Calculated properties

According to LAK on r2SCAN geometries, an O atom (bonded to 1 In and 3 Zn; 3.84 Å from the defect) at interstitial H (charge +1; as a hydroxyl; nearest metals Zn at 2.4 Å, Zn at 2.4 Å, Zn at 2.6 Å, In at 2.6 Å and In at 2.9 Å) in amorphous In-Zn oxide (In:Zn = 1:3) (remark: such values missed their lab check; a learned potential made the glass) has a C_Q(¹⁷O) of 1.25 MHz.
At the DD-PBE0 on HSE06 geometries level, the Ta-vacancy pair (Ta_Hf–V_O) in ordered Hf0.5Zr0.5O2 (space group Pc) (polar orthorhombic phase, Hf and Zr in alternate (001) planes, charge 0, spin 1/2, on the O site with 2 Hf and 2 Zr at a mean 2.19 Å, about C1 symmetry, nucleus: Ta with 6 O at 2.03 to 2.18 Å, part of the defect and with the most spin) shows a site spin magnetisation (Voronoi-cell integration) of 0.586 electrons.
At the TASK on r2SCAN geometries level, AlAs:Si (F-43m, [Si] = 1.4×10²¹ cm⁻³, 6.25% of the As sublattice) (periodic dopants in the neutral charge state, lattice vectors of the r2SCAN-relaxed undoped host, spin-orbit effects omitted) (remark: the same calculation in HSE06 missed its lab check) shows a conductivity effective mass of the undoped host with the same number of holes in the rigid-band model of 0.575 m_0 and a bare plasma frequency ωp of the pristine host under rigid-band p-type doping to the same carrier density of 1.81 eV.
According to HSE06, Zn on Al's site near the interface of amorphous Al2O3 on amorphous InGa3Zn2O8 (0.2 Å into the amorphous InGa3Zn2O8 from interface 1, at a site bonded to 5 O) (remark: one site in one model; involves a charge at which the stack's own anions bond to each other; this method missed its lab check) has an effective Hubbard correlation energy U of the defect at charge 0 of -0.47 eV.